formula & symmetry & system & functional & average DOS within approximately ±0.2 eV of the Fermi level [states/eV per atom] & mean carrier speed at the Fermi energy [10⁵ m/s] \\
\hline
Pd1 Ta3 & Cmmm & at p = 8 GPa & SCAN & 0.861 & 4.467 \\